r²SCAN+rVV10 gives a short-circuited Al(001)/BaTiO3(001)/Al(001) capacitor with a tetragonal P4mm film (16 cation planes thick, ending in TiO2 below and BaO above, fcc Al strained to fit the film, started as one domain, polarized toward the top interface, polarity named as it started, planes counted from the interface that the polarization points away from) (remark: not checked against measurements; the film split into two opposed domains, so its polarization and field are only means; an electrode reconstructed) a layer-resolved out-of-plane cation–anion polar shift (cation layer 7) of 0.06 Å, a layer-resolved out-of-plane cation–anion polar shift (cation layer 8) of 0.02 Å, a layer-resolved out-of-plane cation–anion polar shift (cation layer 9) of -0.02 Å, a layer-resolved out-of-plane cation–anion polar shift (cation layer 10) of -0.05 Å, a layer-resolved out-of-plane cation–anion polar shift (cation layer 11) of -0.10 Å and a layer-resolved out-of-plane cation–anion polar shift (cation layer 12) of -0.11 Å.

r²SCAN+rVV10 gives one Ar atom in amorphous Y2O3 (at one cell's lowest site, centred 2.04 Å from the nearest atom of the undisturbed glass, closest contact Ar to O 2.91 Å, at rest) (remark: a learned potential made the glass; bonds of the glass change) a highest harmonic frequency of the guest (host atoms fixed) of 150 cm-1, a rigid-host harmonic frequency ω of guest mode 2 (in descending order of frequency) of 140 cm-1 and an ω_harm of the guest (3rd highest mode, fixed host) of 110 cm-1.

HSE06 predicts that the complex formed by a titanium-on-silicon substitution and interstitial nitrogen (Ti_Si–N_i) in 4H-SiC (4H polytype, charge +2, spin 1/2, on the quasi-cubic site of Si, about Cs symmetry, nucleus: Si with 4 C at 1.84 to 1.90 Å, 2.69 Å from the atom with the most spin, mean of 2 alike) (remark: the isotropic part lacks core polarization) has a weakest principal silicon-29 hyperfine coupling of -43.2 MHz, an intermediate-magnitude principal value of the ²⁹Si hyperfine tensor of -43.7 MHz and a silicon-29 hyperfine interaction along the principal axis of strongest coupling of -85.9 MHz.

r²SCAN+rVV10 predicts that a shorted capacitor of wurtzite Al0.67Sc0.33N (0001) between Pt(111) electrodes (8 cation planes thick, ordered alloy with zigzag chains of the rarer cation, fcc Pt strained to fit the film, abrupt single-domain model, with Sc in place of all the outermost cations at its top interface, polarized toward the top interface) (remark: the same calculation in HSE06 missed its lab check) has an electron barrier Φe at the interface with negative bound polarization charge of 1.96 eV, an n-type Schottky barrier with polarisation pointing towards the interface of 3.07 eV, a p-type Schottky barrier with polarisation pointing away from the interface of 1.45 eV and a hole SBH at the interface on the head side of the polarization vector of 0.34 eV.

optB86b-vdW on r²SCAN geometries predicts that a gold-on-tantalum substitution (Au_Ta) in Ta2C [P-3m1, No. 164] (remark: not checked against measurements) has a dissolution energy of Au with elemental bulk Au and Ta as reference states of 3.38 eV.

r²SCAN+rVV10 gives the etch step (*Ge)GeF3 + H2O(g) → *GeH + GeF3(OH)(g) (H2O breaking the last Ge-Ge back bond; once the site has reacted with 2 HF) on Ge(111), with one H on each top Ge atom (1.25 nm² cell) (remark: this method missed its lab check on barriers; may include the relief of strain in an etched pit) a reverse activation energy relative to the adsorbed products of 1.76 eV.

r²SCAN on r²SCAN+rVV10 geometries gives a Ga atom (in CH3Ga; bonded to C, and to 3 O of the surface) of the adsorbed product of the step O-H* + O-GaMe2* → (O)2GaMe* + CH4 (earlier: GaMe3 binds at O-H and loses Me as CH4) on surface-hydroxylated (0001) α-Al2O3 (areal density of bridging OH = 15.3 nm⁻²) (adsorbed at an areal density of 0.73/nm²) (remark: the product may have lower forms) an initial-state Bader charge of Ga (no core hole) of 1.71 e, a final-state partial charge on Ga from Bader analysis, including the charge of the core hole of 2.08 e and an adsorbate's uptake of Bader electrons in response to core ionisation (overstates the charge transfer) of 0.38.

rev-vdW-DF2 gives CH3C(CH2)NH2(ads) → CH2C(CH2)NH2(ads) + H(ads) on NiSi(010) (Ni/Si termination, b < a < c) (remark: a much lower path may exist) a d(C–H) at the transition state for the bond being cleaved of 1.41 Å, a ν_imag of the transition state (magnitude, slab frozen) of 825 cm-1, a q_Bader(ads) at the TS of -0.56 e and a ZPE correction to the forward barrier of -0.17 eV.

HSE06 predicts that a sulfur-on-arsenic substitution (S_As) in Ga7AlAs8 [F-43m, No. 216] (site 16e of an ordered alloy, neighbours 1×Al and 3×Ga, ⟨d⟩ = 2.45 Å, all Δμ = 0 (elemental references)) (remark: not checked against measurements) has a ΔHf (EF = E_VBM + Eg/2) of -0.27 eV, an energetically most favorable charge state, Fermi level halfway between VBM and CBM of 1 e and a formation energy at the VBM for charge state +1 of -1.01 eV.

LAK with a full core hole on r²SCAN geometries gives an O atom (neighbours Ga at 1.82 Å (which has 4 O), Ga at 1.90 Å (6 O), Ga at 1.96 Å (6 O)) in Ga2O3 (amorphous) (pristine, quenched model 8, 1 eV broadening, energies calibrated against the measured ZnO peak) (remark: such values missed their lab check; a learned potential made the glass) a photon energy at which the O K-edge absorption cross section first reaches 0.25 Mb of 532.76 eV, a centre of gravity of the oxygen K-edge X-ray absorption spectrum over 528–548 eV of 539.24 eV, a 1st peak energy in O K-XANES (of 2 peaks) of 535.1 eV and an O K-edge XAS peak position (peak 2 of 2) of 539.1 eV.

rev-vdW-DF2 gives the reaction SiH3Cl* → SiH3* + Cl* on Si-terminated Mo3Si(110) precovered with 3.7 PF3 per nm² (1.35 nm² cell) (remark: this method missed its lab check on clean surfaces' barriers; the layer rearranges into a higher form than its reference, and a lower one may exist) an activation energy from the adsorbed reactant of 0.40 eV, a transition-state energy relative to the separately adsorbed products of 0.43 eV, a transition-state energy relative to the gas-phase reactant of -0.50 eV and a coverage-induced shift of the transition-state energy from its clean-surface value, both relative to the gas phase of 0.86 eV.

HSE06 ΔSCF gives an O atom (bonded to 1 Si at 1.80 Å and 2 Hf at 2.03 to 2.12 Å; 3.4 Å from the defect's centre; at the interface) at an O vacancy (charge -2; 3.4 Å into the monoclinic HfO2 from the interface) in a stack of m-HfO2(001) on a-SiO2 (remark: atoms' shifts narrowly missed their lab check; one small model of the interface) an O 1s XPS peak shift on the binding-energy scale, measured from the mean position inside the defect-free monoclinic-phase HfO2 of -0.82 eV.

LAK on r²SCAN geometries gives an O atom (bonded to 1 In and 2 Ga; 3.99 Å from the defect) (the higher in coupling of 2 such) at an O vacancy holding two H (charge 0; as two H on metals; the missing O was bonded to 3 Ga; nearest metals Ga at 1.9 Å, Ga at 2.3 Å, Ga at 2.4 Å, Ga at 2.9 Å and Ga at 3.0 Å) in In-Ga-O in the amorphous phase (In:Ga at. ratio 1:2) (remark: such values missed their lab check; a learned potential made the glass) a ¹⁷O NMR quadrupolar coupling parameter C_Q of 5.40 MHz.

r²SCAN predicts that a Zn atom (neighbours O at 1.92, 1.95, 1.97 and 2.13 Å; nearest metal Zn at 2.69 Å; 2.83 Å from the defect) at interstitial H (charge +1; as a hydroxyl; nearest metals In at 2.7 Å, In at 2.8 Å, Zn at 2.8 Å, In at 2.9 Å and In at 3.1 Å) in In-Zn-O in the amorphous phase (In:Zn at. ratio 2:1) (remark: such values missed their lab check; a learned potential made the glass) has a ⁶⁷Zn quadrupole coupling C_Q (eQV_zz/h) of 35.2 MHz and a η (EFG) of 0.48.

harmonic transition-state theory on rev-vdW-DF2 predicts that the reaction Ni(EtCp)2* → Ni(EtCp)* + (EtCp)* on Al/Ni-terminated NiAl(110) precovered with 12.2 Al per nm² (supercell area of 1.64 nm²) (remark: this method missed its lab check on clean surfaces' barriers; DFT didn't follow the whole path; may be too fast, as any rise to the separated fragments isn't counted) has a base-10 logarithm of the forward reaction rate constant in s⁻¹ at 200 °C of 4.5, a base-10 logarithm of the forward reaction rate constant in s⁻¹ at 300 °C of 6.0, a base-10 logarithm of the forward reaction rate constant in s⁻¹ at 400 °C of 7.1 and a log10 of the reactive sticking coefficient at 300 °C of -0.4.

r²SCAN+rVV10 gives the (0001) face of hexagonal La2O3, initially bare, after each of 3.3 O per nm² is replaced by 2 Br (1.20 nm² supercell) (remark: a rebuilt layer, which a real surface needn't reach) a shift of the vacuum level from the unmodified surface, relative to the potential deep in the slab of 1.80 eV.

HSE06-D3(BJ)//r²SCAN+rVV10 gives the reaction Ga-N-H* + Ti(NMe2)4 → Ga-N-Ti(NMe2)3* + HNMe2 (next cycle's ligand exchange; following N-H* + GaMe3 → N-GaMe2* + CH4 and then N-GaMe2* + NH3 → N-GaMe(NH2)* + CH4 and then N-GaMe(NH2)* + NH3 → N-Ga(NH2)2* + CH4; the grafted Ga is bonded to one N and one NH2 of the surface) on β-Si3N4(0001) terminated with 6.0 NH2 and 6.0 NH groups per nm² (cell area 1.50 nm²) a vacuum-referenced LUMO level of the slab after the step and desorption of any gaseous product of -1.26 eV.

r²SCAN predicts that an O atom (bonded to 4 Zn; 3.47 Å from the defect) at interstitial H (charge -1; as H on metal; nearest metals Zn at 1.7 Å, Zn at 1.7 Å, Ga at 2.9 Å, Zn at 3.2 Å and Zn at 3.2 Å) in Ga-Zn-O in the amorphous phase (Ga:Zn at. ratio 1:5) (remark: such values missed their lab check; a learned potential made the glass; usually not the lowest form at this charge) has a ¹⁷O NMR quadrupolar coupling parameter C_Q of -1.75 MHz and a η (EFG) of 0.51.

HISS + one-dimensional multiphonon theory with HSE06 coupling gives a germanium-on-cadmium substitution (Ge_Cd) in CdTe (M_tot = 0 μ_B at q = +2, M_tot = 1 μ_B at q = +1) (remark: other routes probably dominate; depends on where the coupling is taken; such values missed their lab check badly, and real capture can be far faster) a direct nonradiative multiphonon hole capture cross section at T = 300 K, initial charge state +1 of 3.4e-20 cm².

r²SCAN+rVV10//rev-vdW-DF2 gives Co(CO)3(NO) on Co/Si-terminated CoSi(100) with 4.3 preadsorbed I atoms/nm² (supercell area of 1.17 nm²) (remark: the same calculation in rev-vdW-DF2 missed its lab check on clean surfaces; the surface itself rearranges; an adsorbed state may be short-lived; the slab's lower magnetic state isn't used) an adsorbate binding energy (negative = attractive) of -2.29 eV.

harmonic transition-state theory on optB88-vdW//rev-vdW-DF2 predicts that the surface reaction Al(CH3)I2* → AlI2* + CH3* on η2 CuAl(001) (Al/Cu termination, b < c < a setting) (remark: the same calculation in rev-vdW-DF2 missed its lab check on barriers) has a base-10 logarithm of the forward reaction rate constant in s⁻¹ at 200 °C of 6.1, a base-10 logarithm of the forward reaction rate constant in s⁻¹ at 300 °C of 7.2, a base-10 logarithm of the forward reaction rate constant in s⁻¹ at 400 °C of 8.0, a log10 of the site-normalized backward rate constant in s⁻¹ at unit coverages, 300 °C of 8.6 and a log10 of the reactive sticking coefficient at 300 °C of 0.0.

RPBE//rev-vdW-DF2 gives the reaction H2* → 2 H* on Mo(110) precovered with 1.7 PhMe per nm² (supercell area of 1.75 nm²) (remark: the search may have missed a lower arrangement of the layer) an activation energy from the adsorbed reactant of 0.05 eV, a transition-state energy relative to the separately adsorbed products of 1.22 eV and a transition-state energy relative to the gas-phase reactant of -0.08 eV.

one-shot HSE06 on r²SCAN+rVV10 orbitals and geometries gives a free-standing HfO2 slab (parent phase: monoclinic P21/c, orientation: (-111), cation layers: 6) (with 2 H2O taken up on each face, doped with 1 Ti for Hf per 44 Å² cell, dopants in the outermost cation layer) (remark: not checked against measurements; sensitive to the arrangement of H; the k-mesh can miss a band edge) an IP (surface near the dopants) of 7.39 eV, an ionization potential on the side away from the dopants of 7.23 eV, a χ (dopant-side surface) of 2.27 eV, a χ (surface far from the dopants) of 2.12 eV and a calculated band gap Eg (counting any surface states) of 5.11 eV.

r²SCAN+rVV10 gives wurtzite AlN with B on 4.17% of the cation sites and Gd on 4.17% of the cation sites (stress-free, one quasi-random Al44B2Gd2N48 cell, lowest unconstrained path found for polarization reversal in 48 formula units) (remark: not checked against measurements) a ferroelectric switching energy barrier of 76.0 meV per formula unit.